Pt4 S3 Te5 (P3m1, #156)
functional: optB88-vdW
density of states within about 0.4 eV of the Fermi level: 0.341 states/eV per atom

Cu7 Ni1 (P2/m, #10), neutral vacant Cu site (Va_Cu) (site 4 of 5), 32-atom cell
functional: v2-sregTM
density of states within about 0.4 eV of the Fermi level: 0.466 states/eV per atom

Al2NP (Pmc21), (110) surface, 12.0 Å film
functional: r2SCAN
surface energy: 0.93 J/m2

VNi2Zn (Cmmm)
functional: WC
density of states within about 0.4 eV of the Fermi level: 0.722 states/eV per atom

Li2NiO3 (C2/m), (010) surface, 8.4 Å film
functional: HSE06
remark: doubtful: differences from other cells or methods may come from unequal k-meshes, smearings or other settings
ionization energy: 6.56 eV

Sc8Si3Te4Se (R-3m), neutral Si interstitial, 32-atom cell
functional: HISS
density of states within about 0.4 eV of the Fermi level: 0.299 states/eV per atom

Ba1 Pd1 S2 (Cmcm, #63)
functional: HSE06
energy of formation: -1.44 eV/atom

SrPbSe2 (R-3m)
functional: PBEsol
static permittivity: 25.8

Ir1 La1 O6 Sb1 (P312, #149), (11-20) surface, 5.3 Å film
functional: HSE06
net moment: 0.11 μB/atom

C1 Si2 Sn1 (Ama2, #40)
functional: r2SCAN
volume: 17.2 Å³/atom

In2 Mg7 (P-31m, #162), (11-20) surface, 8.3 Å film
functional: MS0
remark: doubtful: the cells may differ in a second way, such as a distortion that only some of them made, so their differences needn't come from the stated change
density of states within about 0.2 eV of the Fermi level: 0.335 states/eV per atom

C4 Hf2 Mo1 Nb1 (R3m, #160), (11-20) surface, 4.8 Å film
functional: r2SCAN
surface energy: 3.40 J/m2